* a-Ga-Zn-O (cation ratio Ga:Zn = 1:2), O atom (bonded to 1 Ga and 2 Zn; to 1 Ga and 3 Zn without the defect; 3.20 Å from the defect) at interstitial H (charge +1; as a hydroxyl; nearest metals Ga at 2.4 Å, Zn at 2.5 Å, Zn at 2.5 Å, Zn at 2.7 Å and Zn at 2.7 Å): DFT (r2SCAN) (remark: not checked against measurements; a learned potential made the glass; includes a lasting rearrangement of the glass; without the cell's charged background, about 0.2 eV higher per unit of positive charge; with the core hole its sign may differ) initial-state contribution to the O 1s binding energy shift from the average over O atoms in the defect-free film -0.50 eV, defect-induced initial-state shift in the O 1s binding energy of the same atom -0.38 eV
* In-Ga-Zn oxide (amorphous, 1:2:1 metal atomic ratio), O atom (bonded to 2 In and 1 Ga; 3.45 Å from the defect) at an O vacancy with two H 2.2 and 4.7 Å away (charge +2; as one H on metal and a hydroxyl; the missing O was bonded to 2 In, 1 Ga and 1 Zn; the metals nearest to the vacant site are Zn at 2.0 Å, Ga at 2.1 Å, In at 2.5 Å, In at 2.9 Å and Ga at 3.2 Å): DFT (r2SCAN) (remark: not checked against measurements; a learned potential made the glass; without the cell's charged background, about 0.2 eV higher per unit of positive charge; with the core hole its sign may differ) initial-state contribution to the O 1s binding energy shift from the average over O atoms in the defect-free film 0.36 eV, defect-induced initial-state shift in the O 1s binding energy of the same atom 0.39 eV
* amorphous InGaZnO4 with a low mass density of 5.53 g cm⁻³, O atom (bonded to 2 Ga and 1 Zn; 3.47 Å from the defect) at interstitial H (charge +1; as a hydroxyl; nearest metals In at 2.7 Å, In at 2.8 Å, In at 3.0 Å, Ga at 3.2 Å and Ga at 3.3 Å): DFT (r2SCAN) (remark: not checked against measurements; a learned potential made the glass; includes a lasting rearrangement of the glass; without the cell's charged background, about 0.2 eV higher per unit of positive charge; with the core hole its sign may differ) initial-state contribution to the O 1s binding energy shift from the average over O atoms in the defect-free film 0.17 eV, defect-induced initial-state shift in the O 1s binding energy of the same atom 0.53 eV
* a-In-Ga-O (cation ratio In:Ga = 1:2), O atom (bonded to 3 Ga; to 1 In and 2 Ga without the defect; 3.91 Å from the defect) at an O vacancy holding one H (charge -1; as H on metal; the missing O was bonded to 3 In and 1 Ga; nearest metals Ga at 1.8 Å, In at 2.2 Å, In at 2.4 Å, In at 2.7 Å and Ga at 2.8 Å): DFT (r2SCAN) (remark: not checked against measurements; a learned potential made the glass; metals trap two of the electrons, and in HSE06 such forms are almost never as stable as charge +1; includes a lasting rearrangement of the glass; without the cell's charged background, about 0.2 eV higher per unit of positive charge; with the core hole its sign may differ) initial-state contribution to the O 1s binding energy shift from the average over O atoms in the defect-free film -0.11 eV, defect-induced initial-state shift in the O 1s binding energy of the same atom -0.09 eV
* a-In-Zn-O (cation ratio In:Zn = 1:1), O atom (bonded to 2 In and 2 Zn; 2.82 Å from the defect) at an O vacancy holding one H (charge +1; as H on metal; the missing O was bonded to 3 In and 1 Zn; nearest metals Zn at 1.8 Å, In at 2.2 Å, In at 2.3 Å, In at 2.8 Å and In at 2.9 Å): DFT (r2SCAN) (remark: not checked against measurements; a learned potential made the glass; without the cell's charged background, about 0.2 eV higher per unit of positive charge; with the core hole its sign may differ) initial-state contribution to the O 1s binding energy shift from the average over O atoms in the defect-free film 0.36 eV, defect-induced initial-state shift in the O 1s binding energy of the same atom 0.17 eV
* In-Ga-Zn oxide (amorphous, 1:3:6 metal atomic ratio), O atom (bonded to 1 In and 2 Zn; 3.17 Å from the defect) at interstitial H (charge -1; as a hydroxyl; nearest metals Zn at 2.6 Å, Zn at 2.7 Å, Zn at 2.9 Å, Ga at 3.0 Å and In at 3.2 Å): DFT (r2SCAN) (remark: not checked against measurements; a learned potential made the glass; it may ionize in a larger cell; metals trap two of the electrons, and in HSE06 such forms are almost never as stable as charge +1; without the cell's charged background, about 0.2 eV higher per unit of positive charge; with the core hole its sign may differ) initial-state contribution to the O 1s binding energy shift from the average over O atoms in the defect-free film -0.56 eV, defect-induced initial-state shift in the O 1s binding energy of the same atom 0.10 eV
* a-Ga-Zn-O (cation ratio Ga:Zn = 2:1), O atom (bonded to 3 Ga; 3.51 Å from the defect) at interstitial H (charge +1; as a hydroxyl; nearest metals Ga at 2.3 Å, Ga at 2.4 Å, Ga at 2.6 Å, Zn at 2.6 Å and Zn at 3.0 Å): DFT (r2SCAN) (remark: not checked against measurements; a learned potential made the glass; without the cell's charged background, about 0.2 eV higher per unit of positive charge; with the core hole its sign may differ) initial-state contribution to the O 1s binding energy shift from the average over O atoms in the defect-free film 0.29 eV, defect-induced initial-state shift in the O 1s binding energy of the same atom 0.05 eV
* In-Ga-Zn oxide (amorphous, 3:2:1 metal atomic ratio), O atom (bonded to 3 In and 1 Zn; 2.79 Å from the defect) at an O vacancy with one H 2.4 Å away (charge -1; as H on metal; the missing O was bonded to 1 In, 1 Ga and 2 Zn; the metals nearest to the vacant site are In at 1.7 Å, In at 1.9 Å, Ga at 2.5 Å, In at 2.5 Å and In at 3.4 Å): DFT (r2SCAN) (remark: not checked against measurements; a learned potential made the glass; it may ionize in a larger cell; metals trap two of the electrons, and in HSE06 such forms are almost never as stable as charge +1; without the cell's charged background, about 0.2 eV higher per unit of positive charge; with the core hole its sign may differ) initial-state contribution to the O 1s binding energy shift from the average over O atoms in the defect-free film -0.16 eV, defect-induced initial-state shift in the O 1s binding energy of the same atom -0.19 eV
* In2O3 (amorphous), O atom (bonded to 3 In; 3.92 Å from the defect) at an O vacancy (charge 0; the missing O was bonded to 4 In; nearest metals In at 2.0 Å, In at 2.2 Å, In at 2.5 Å, In at 2.5 Å and In at 3.4 Å): DFT (r2SCAN) (remark: not checked against measurements; a learned potential made the glass; it may ionize in a larger cell; with the core hole its sign may differ) initial-state contribution to the O 1s binding energy shift from the average over O atoms in the defect-free film -0.19 eV, defect-induced initial-state shift in the O 1s binding energy of the same atom 0.02 eV
* In-Ga-Zn oxide (amorphous, 3:1:2 metal atomic ratio), O atom (bonded to 1 In, 1 Ga and 1 Zn; 2.72 Å from the defect) at an O vacancy with one H 3.3 Å away (charge -1; as H on metal; the missing O was bonded to 3 In and 1 Zn; the metals nearest to the vacant site are In at 1.7 Å, In at 2.1 Å, In at 2.5 Å, In at 2.7 Å and Zn at 3.7 Å): DFT (r2SCAN) (remark: not checked against measurements; a learned potential made the glass; it may ionize in a larger cell; metals trap two of the electrons, and in HSE06 such forms are almost never as stable as charge +1; without the cell's charged background, about 0.2 eV higher per unit of positive charge; with the core hole its sign may differ) initial-state contribution to the O 1s binding energy shift from the average over O atoms in the defect-free film -0.31 eV, defect-induced initial-state shift in the O 1s binding energy of the same atom 0.09 eV
* a-In-Zn-O (cation ratio In:Zn = 2:1), O atom (bonded to 3 In and 1 Zn; 3.51 Å from the defect) (the higher in shift of 2 such) at an O vacancy holding one H (charge -1; as H on metal; the missing O was bonded to 3 In; nearest metals In at 1.8 Å, In at 2.1 Å, In at 2.7 Å, In at 3.5 Å and In at 3.6 Å): DFT (r2SCAN) (remark: not checked against measurements; a learned potential made the glass; it may ionize in a larger cell; metals trap two of the electrons, and in HSE06 such forms are almost never as stable as charge +1; without the cell's charged background, about 0.2 eV higher per unit of positive charge; with the core hole its sign may differ) initial-state contribution to the O 1s binding energy shift from the average over O atoms in the defect-free film -0.21 eV, defect-induced initial-state shift in the O 1s binding energy of the same atom -0.28 eV
* a-In-Zn-O (cation ratio In:Zn = 1:2), O atom (bonded to 1 In and 2 Zn; 2.96 Å from the defect) at an O vacancy holding one H (charge +1; as H on metal; the missing O was bonded to 2 In and 2 Zn; nearest metals Zn at 1.9 Å, In at 2.3 Å, Zn at 2.6 Å, In at 2.7 Å and Zn at 3.1 Å): DFT (r2SCAN) (remark: not checked against measurements; a learned potential made the glass; without the cell's charged background, about 0.2 eV higher per unit of positive charge; with the core hole its sign may differ) initial-state contribution to the O 1s binding energy shift from the average over O atoms in the defect-free film 0.00 eV, defect-induced initial-state shift in the O 1s binding energy of the same atom 0.01 eV
* a-In-Ga-O (cation ratio In:Ga = 1:5), O atom (bonded to 1 In and 2 Ga; 3.16 Å from the defect) at an O vacancy (charge 0; the missing O was bonded to 1 In and 2 Ga; nearest metals In at 1.4 Å, Ga at 1.5 Å, Ga at 2.5 Å, In at 3.4 Å and Ga at 3.6 Å): DFT (r2SCAN) (remark: not checked against measurements; a learned potential made the glass; with the core hole its sign may differ) initial-state contribution to the O 1s binding energy shift from the average over O atoms in the defect-free film -0.01 eV, defect-induced initial-state shift in the O 1s binding energy of the same atom -0.21 eV
* a-In-Ga-O (cation ratio In:Ga = 2:1), O atom (bonded to 4 In; 3.98 Å from the defect) at an O vacancy (charge 0; the missing O was bonded to 4 In; nearest metals In at 1.8 Å, In at 1.9 Å, In at 2.4 Å, In at 2.5 Å and Ga at 3.5 Å): DFT (r2SCAN) (remark: not checked against measurements; a learned potential made the glass; with the core hole its sign may differ) initial-state contribution to the O 1s binding energy shift from the average over O atoms in the defect-free film 0.20 eV, defect-induced initial-state shift in the O 1s binding energy of the same atom 0.01 eV
* amorphous In-Ga-Zn oxide (In:Ga:Zn = 3:1:1), O atom (bonded to 1 In, 1 Ga and 1 Zn; to 2 In, 1 Ga and 1 Zn without the defect; 3.07 Å from the defect) at an O vacancy with one H 2.7 Å away (charge -1; as H on metal; the missing O was bonded to 2 In and 1 Ga; the metals nearest to the vacant site are In at 1.5 Å, Ga at 1.7 Å, In at 2.9 Å, Zn at 3.2 Å and In at 3.3 Å): DFT (r2SCAN) (remark: not checked against measurements; a learned potential made the glass; metals trap two of the electrons, and in HSE06 such forms are almost never as stable as charge +1; includes a lasting rearrangement of the glass; without the cell's charged background, about 0.2 eV higher per unit of positive charge; with the core hole its sign may differ) initial-state contribution to the O 1s binding energy shift from the average over O atoms in the defect-free film -0.19 eV, defect-induced initial-state shift in the O 1s binding energy of the same atom -0.70 eV
* a-Ga-Zn-O (cation ratio Ga:Zn = 5:1), O atom (neighbours Ga at 1.84 Å (which has 4 O), Ga at 1.95 Å (4 O), Ga at 2.09 Å (4 O); 1.99 Å from the defect) at an O vacancy (charge +2; the missing O was bonded to 3 Ga; nearest metals Ga at 1.7 Å, Ga at 2.4 Å, Ga at 2.7 Å, Ga at 2.9 Å and Ga at 3.2 Å): DFT (r2SCAN) (remark: not checked against measurements; a learned potential made the glass; without the cell's charged background, about 0.2 eV higher per unit of positive charge; with the core hole its sign may differ) initial-state contribution to the O 1s binding energy shift from the average over O atoms in the defect-free film 0.73 eV, defect-induced initial-state shift in the O 1s binding energy of the same atom 1.25 eV